DFT results

Task: estimate the PBE+D3(BJ) result for orthorhombic TaIrS4 (Pmn21) (remark: doubtful: the gap is so narrow that the bands may be inverted).
Answer: conduction-band effective mass 0.83 m_0

Task: estimate the PBE+D3(BJ) result for a nanosheet of monoclinic InTaS2Se2 (Pm) (3 layers) (remark: doubtful: the smearing may have much effect on the result).
Answer: electron affinity 5.51 eV

Task: estimate the SevenNet-l3i5 (machine-learned potential) result for tetragonal FeNiO2 (P4/mmm).
Answer: V/N 10.0 Å3/atom

Task: estimate the DFT (r2SCAN) result for the neutral Zn vacancy (site 1 of 4) in monoclinic ordered Mg0.5Zn0.5O (Cm) (32-atom cell, from the pure elements).
Answer: E_f 6.34 eV

Task: estimate the MACE-MPA-0 (machine-learned potential) result for a neutral P vacancy in In2AlPAs2 (Cm) (36-atom cell, from the pure elements).
Answer: E_f 2.33 eV

Q: What does DFT (PBEsol) give for monoclinic NiAg2Cu2Al5 (Cm)?
A: The shortest interatomic distance is 2.345 Å.

Q: What does DFT-LDA give for a nanosheet of rhombohedral GeBiSbTe4 (R3m) (1 layer)?
A: The calculated band gap Eg is 0.37 eV.
When bulk GeBiSbTe4 (trigonal, R-3m) is measured, the band gap is 0.2 eV.

Task: estimate the DFT (PBE) result for the (10-10) hexagonal AgTiGe surface (P-62m) (17.5 Å film).
Answer: work function Φ 3.86 eV